Simulation summary

At the r2SCAN+U level, double perovskite ReMnBa₂O₆ shows a dNN(Re–O) of 1.92 Å, a dNN(Mn–O) of 2.17 Å and a dNN(Ba–O) of 2.90 Å. According to DFT (r2SCAN), the (201̄) surface plane of Zr₂Hf₂C₃ (#12) (top layer Zr, then C) has a work function of 3.62 eV.